DFT results

r2SCAN+rVV10 with HSE06 band edges run on orthorhombic Ca3GeO(121) covered by cubic BaS(100), coincidence cell 3 finished: hole barrier from BaS into Ca3GeO = -3.48 eV, electron barrier from Ca3GeO into BaS = -1.02 eV
r2SCAN+rVV10 with HSE06 band edges run on fcc Cu(111)/orthorhombic SrGa2Te4(010) (remark: this method failed a lab check: a barrier's change between two metals on one substrate) finished: n-type Schottky barrier = -0.0386 eV, p-type Schottky barrier = 0.885 eV
r2SCAN+rVV10 run on R-3m KNdS2(10-14) on I4/mmm Ca4P2O(110) finished: work of separation = 0.487 J/m², smallest cross-interface atomic separation = 2.70 angstrom, interfacial dipole = 0.555 eV
HSE06+SOC run on InAs0.6875P0.3125/InP heterojunction, pseudomorphic on InP(001) finished: electron barrier from InAs0.6875P0.3125 into InP = 0.324 eV, hole barrier from InAs0.6875P0.3125 into InP = 0.430 eV, computed band gap E_g of InAs0.6875P0.3125 = 0.631 eV, computed band gap E_g of InP = 1.38 eV
r2SCAN+rVV10 with HSE06 band edges run on hexagonal NdGa2(10-11)/monoclinic ScAl3N4(010) [wurtzite (11-20)] (remark: this method failed a lab check: a barrier's change between two metals on one substrate; 4f levels left out) finished: n-type Schottky barrier = 2.04 eV, p-type Schottky barrier = 3.00 eV
r2SCAN+rVV10 run on orthorhombic PtSi(100)/scheelite HfGeO4(112) interface (remark: this method failed a lab check: work of separation) finished: work of separation = 2.07 J/m²
r2SCAN+rVV10 run on tetragonal Zr5Te4(110)/tetragonal TaAs(001) interface finished: smallest cross-interface atomic separation = 2.66 angstrom, Φ(Zr5Te4) − Φ(TaAs) = -0.598 eV
r2SCAN+rVV10 run on rhombohedral RbPrSe2(0001)/hexagonal PbI2(0001) [4H polytype] interface finished: work of separation = 0.171 J/m², smallest cross-interface atomic separation = 3.79 angstrom, interfacial dipole = -1.14 eV
r2SCAN+rVV10 run on hexagonal Hf(10-11)/tetragonal AlGaAs2(100) [zincblende (110)] interface finished: smallest cross-interface atomic separation = 2.65 angstrom, interfacial dipole = -0.367 eV
r2SCAN+rVV10 run on Fm-3m Ag(100) on P6/mmm YSi2(10-10), fit 2 finished: work of separation = 2.39 J/m², smallest cross-interface atomic separation = 2.54 angstrom, Φ(Ag) − Φ(YSi2) = -0.238 eV
DFT (r2SCAN) run on Er-Os-Al compound Er2OsAl3 (space group P63/mmc) finished: average volume per atom = 19 Å³ per atom
DFT (r2SCAN) run on YTaN2 (yttrium tantalum nitride) (space group Pnma), (014) facet finished: surface energy per unit area = 2.0 J/m²